Calculated properties

DFT (r2SCAN) gives La3InAl2 intermetallic (space group P-3m1) an average atomic basin volume of lanthanum from Bader analysis of 25.8 Å3, an average atomic basin volume of indium from Bader analysis of 33.4 Å3 and an average atomic basin volume of aluminum from Bader analysis of 31.2 Å3.

r²SCAN+U gives sodium manganese plutonium oxide (Na3Mn2PuO6) (space group C2/m) an average atomic basin volume of sodium from Bader analysis of 8.0 Å3, an average atomic basin volume of manganese from Bader analysis of 10.2 Å3, an average atomic basin volume of plutonium from Bader analysis of 14.5 Å3 and an average atomic basin volume of oxygen from Bader analysis of 14.9 Å3.

DFT (r2SCAN) gives Yb3Ni intermetallic (space group Pnma) an average atomic basin volume of ytterbium from Bader analysis of 24.4 Å3 and an average atomic basin volume of nickel from Bader analysis of 31.0 Å3.

DFT (r2SCAN) predicts that C14 Laves phase ScRe2 has an average atomic basin volume of scandium from Bader analysis of 10.5 Å3 and an average atomic basin volume of rhenium from Bader analysis of 20.5 Å3.

DFT (r2SCAN) predicts that Ta2NbW intermetallic (space group P4/mmm) has an average atomic basin volume of tantalum from Bader analysis of 16.6 Å3, an average atomic basin volume of niobium from Bader analysis of 17.0 Å3 and an average atomic basin volume of tungsten from Bader analysis of 19.4 Å3.

DFT (r2SCAN) predicts that Sr3Mg2In4 intermetallic (space group C2/m) has an average atomic basin volume of strontium from Bader analysis of 22.3 Å3, an average atomic basin volume of magnesium from Bader analysis of 11.9 Å3 and an average atomic basin volume of indium from Bader analysis of 47.2 Å3.

DFT (r2SCAN) gives La4CoIn intermetallic (space group C2/m) an average atomic basin volume of lanthanum from Bader analysis of 29.0 Å3, an average atomic basin volume of cobalt from Bader analysis of 21.1 Å3 and an average atomic basin volume of indium from Bader analysis of 43.2 Å3.

DFT (r2SCAN) gives CaLa2Co2 (space group Cmmm) an average atomic basin volume of calcium from Bader analysis of 34.3 Å3, an average atomic basin volume of lanthanum from Bader analysis of 30.3 Å3 and an average atomic basin volume of cobalt from Bader analysis of 24.2 Å3.